crystal	symmetry	system	functional	remark	result
TiSn₂S₂Te₄	C2/m, #12	-	HSE06+D3(BJ)	-	calculated band gap 0.00 eV
MgCd₂Cl₆	-	neutral point defect V(Cl) (next to 3 Cd) in a sheet, 27-atom cell	PBEsol	doubtful	electron affinity 4.90 eV
La5Si2Sb	Fmmm	-	r2SCAN+SOC	doubtful: the cells may differ in a second way, such as a distortion that only some of them made, so their differences needn't come from the stated change	density of states within about 0.4 eV of the Fermi level 1.118 states/eV per atom
VNbO₄ (010) surface	Cmm2, #35	10.0 Å film	PBEsol	-	work function 4.77 eV
alpha-Ti₂O₃	-	point defect Cu(Ti), 1 in 16	HSE06	doubtful: it includes the strain energy of another functional's geometry	substitution energy 3.93 eV
InGaPSb	P3m1	(11-20) surface, 6.3 Å film	PBEsol	-	surface energy 0.35 J/m²
InSbSe₃	-	point defect Ti(In) in a sheet, 1 in 4	LDA	doubtful	net spin moment of the cell 0.333 μB; largest spin moment on one atom 0.183 μB
Ti2Nb4Ni9	Cm	-	HSE06	-	volume 13.1 Å³ per atom
In₄GaPSb₄	Cm, #8	neutral point defect V(In) (site 1 of 4), 30-atom cell	r2SCAN	-	mean outward shift of the defect site's first shell of neighbours -0.233 Å; largest shift of a host atom 0.455 Å
BaAs₂Te₂Se₆ (110) surface	P1̄, #2	8.6 Å film	PBEsol	-	surface energy 0.17 J/m²
L10 AuCu	P4/mmm, #123	point defect Ag(Au), 6.25% Ag	PBEsol	-	density of states within about 0.4 eV of the Fermi level 0.277 states/eV per atom
Zr₃AlC₂ MAX phase	-	point defect Sb(Zr) (6-fold site), 1 in 18	r2SCAN+SOC	-	substitution energy 7.26 eV